Compound; Space group; Method; Heat of formation [eV atom⁻¹]
Fe14GaAl; Cmmm; r2SCAN meta-GGA; -0.06